Simulation summary

MoWO<sub>3</sub> (R3c, #161); MS2 (remark: doubtful: it includes the strain energy of another functional's geometry); mixing energy relative to Mo<sub>2</sub>O<sub>3</sub> and W<sub>2</sub>O<sub>3</sub> in the R-3c structure: -11.24 meV/atom